Simulation summary

Compound & Symmetry & System & Method & Remark & Result \\
\hline
monoclinic CaYAgS3 & C2/m, No. 12 & substitutional Te impurity at the S site (TeS) (next to 4 Ag and 2 Y), 1 of 18 replaced & mBEEF & doubtful: it includes the strain energy of another functional's geometry & energy of substitution 0.99 eV \\
tetragonal Zn2TeSe & P4mm, No. 99 & - & optB88-vdW & - & shear modulus (VRH average) 14.16 GPa; modulus of elasticity (Hill average) 35.15 GPa; νH 0.241 \\
triclinic K2B2S7 & P-1, No. 2 & neutral K vacancy defect (VK), supercell size: 44 atoms, reference: pure elements & r²SCAN+rVV10 & - & E_form 4.06 eV \\
rhombohedral Mg2Pb3S3Se2 & R-3m, No. 166 & - & PET-MAD-S 1.6 (machine-learned potential) & without LO-TO splitting & maximum zone-center phonon frequency (no LO-TO splitting) 316 cm-1 \\
monoclinic CdZn3O4 & Pm, No. 6 & - & r²SCAN & - & a-axis lattice constant 5.757 angstrom; cell parameter along the b axis 3.307 angstrom; cell length c 10.76 angstrom \\
RuPdZnGa & F-43m & (110) surface, 8.5 Å film & r²SCAN & - & average DOS within approximately ±0.2 eV of the Fermi level 0.520 states/eV per atom \\
tetragonal TaVW4Mo2 & P-4m2, No. 115 & neutral W vacancy defect (Va_{W}) (site 3 of 3), supercell size: 32 atoms, reference: pure elements & r²SCAN+D3(BJ)-ATM & - & E_form 4.18 eV \\
SnSO & P213 & - & vdW-DF3-opt1 & - & mixing energy relative to SnO2 and SnS2 in the Pa-3 structure 73.85 meV atom⁻¹ \\